Calculated properties

We ran optPBE-vdW on Y2Pt9Sb (P4/mmm) and found that its electronic DOS in a window of about ±0.4 eV centered on the Fermi energy is 0.500 states/eV per atom.
We ran HSE06 on a neutral vacancy on the zinc sublattice (V_{Zn}) in La2Ni2Zn (#71) (30-atom cell) and found that its electronic DOS in a window of about ±0.4 eV centered on the Fermi energy is 0.589 states/eV per atom.
We ran HSE06 on a neutral aluminum antisite on the nickel site (Al_{Ni}) in VNi2Al (#123) (32-atom cell) and found that its electronic DOS in a window of about ±0.4 eV centered on the Fermi energy is 0.608 states/eV per atom.
When Sn substituting for In (site 1 of 2) in YZnIn6 (P4/mmm) (1 in 24) is calculated with r2SCAN+SOC, the electronic DOS in a window of about ±0.4 eV centered on the Fermi energy is 0.456 states/eV per atom.
We ran r2SCAN on a rubidium substitutional on barium (Rb_{Ba}) in Ba2HfTaO6 (#225) (1 in 8) and found that its electronic DOS in a window of about ±0.4 eV centered on the Fermi energy is 0.171 states/eV per atom.
When Ag5Bi2O6 (#162) is calculated with HSE06, the electronic DOS in a window of about ±0.4 eV centered on the Fermi energy is 0.192 states/eV per atom.
When Mg2Sc3Ag (P4/mmm) is calculated with optB88-vdW, the electronic DOS in a window of about ±0.4 eV centered on the Fermi energy is 1.093 states/eV per atom.
We ran r2SCAN+SOC on B19 TiPd and found that its electronic DOS in a window of about ±0.4 eV centered on the Fermi energy is 1.075 states/eV per atom.
When a hafnium substitutional on scandium (Hf_{Sc}) in La3Sc2Ge3 (#193) (1 in 8) is calculated with HSE06, the electronic DOS in a window of about ±0.4 eV centered on the Fermi energy is 0.812 states/eV per atom.
We ran HSE06 on a cadmium substitutional on lanthanum (Cd_{La}) in orthorhombic LaTiO3 (#62) (12.5% Cd) and found that its electronic DOS in a window of about ±0.4 eV centered on the Fermi energy is 0.257 states/eV per atom.
When a tin substitutional on aluminum (Sn_{Al}) in Mg3Pt3Al2 (#193) (1 in 8) is calculated with SCAN, the electronic DOS in a window of about ±0.4 eV centered on the Fermi energy is 0.322 states/eV per atom.
We ran r2SCAN+SOC on a niobium substitutional on tantalum (Nb_{Ta}) in TaNi6Ga (#123) (1 in 4) (remark: doubtful: the average over energy may be far from the value at the Fermi level itself, and can even change the other way) and found that its electronic DOS in a window of about ±0.4 eV centered on the Fermi energy is 0.436 states/eV per atom.
We ran LDA on a neutral oxygen interstitial defect (O_{i}) in SrMgRh4 (#216) (24-atom cell) and found that its electronic DOS in a window of about ±0.4 eV centered on the Fermi energy is 1.110 states/eV per atom.
When Zr2Si (#140) is calculated with r2SCAN, the electronic DOS in a window of about ±0.4 eV centered on the Fermi energy is 0.528 states/eV per atom.
We ran PBEsol on a neutral C interstitial in B2 YIn (Pm-3m) (32-atom cell) and found that its electronic DOS in a window of about ±0.4 eV centered on the Fermi energy is 0.550 states/eV per atom.
We ran r2SCAN+SOC on Sc2Se (#164) and found that its electronic DOS in a window of about ±0.4 eV centered on the Fermi energy is 1.076 states/eV per atom.
When PdPtSn (#189) is calculated with r2SCAN (remark: doubtful), the electronic DOS in a window of about ±0.4 eV centered on the Fermi energy is 0.266 states/eV per atom.
When a neutral Pd-on-Ni antisite (next to 10 Ni and 2 Pt) in PtPdNi3 (C2/m) (30-atom cell) is calculated with r2SCAN, the electronic DOS in a window of about ±0.4 eV centered on the Fermi energy is 1.010 states/eV per atom, the near-EF spin polarization is -65.34 %, the net spin magnetic moment per cell is 18.29 Bohr magnetons and the largest local spin magnetic moment μ_spin is 0.951 Bohr magnetons.
When a neutral vacancy on the scandium sublattice (V_{Sc}) (next to 6 Al, 2 In and 6 Sc) in Sc6InAl5 (#71) (24-atom cell) is calculated with r2SCAN, the electronic DOS in a window of about ±0.4 eV centered on the Fermi energy is 0.566 states/eV per atom.
When Cu2FeGe3 (Cmmm) is calculated with SOGGA, the electronic DOS in a window of about ±0.4 eV centered on the Fermi energy is 0.606 states/eV per atom, the near-EF spin polarization is -5.24 % and the largest local spin magnetic moment μ_spin is 0.672 Bohr magnetons.
We ran v2-sregTM on Sr5As3 (#193) and found that its electronic DOS in a window of about ±0.4 eV centered on the Fermi energy is 0.264 states/eV per atom.
When PtAlO4 (#109) is calculated with HSE06 (remark: doubtful: the average over energy may be far from the value at the Fermi level itself, and can even change the other way), the electronic DOS in a window of about ±0.4 eV centered on the Fermi energy is 0.393 states/eV per atom.
We ran HISS on Y5Ir3 (P63/mcm) and found that its electronic DOS in a window of about ±0.4 eV centered on the Fermi energy is 0.565 states/eV per atom.
When a neutral Ta-on-V antisite in ZrTaV2Ge2 (P4mm) (24-atom cell) is calculated with HSE06, the electronic DOS in a window of about ±0.4 eV centered on the Fermi energy is 0.312 states/eV per atom.